Computed values

* BNH2 (Pmn21): r2SCAN+rVV10 magnetization M 0.0 μ_B/atom
* TaWAs4 (Cm): LDA density ρ 10.92 g cm⁻³, density of states at the Fermi energy 0.42 per eV per atom
* CsSbI4 (Cmcm): HSE06 computed E_gap 0.8 eV
* Ba2NiO3 (Immm): r2SCAN magnetization M 0.0 μ_B/atom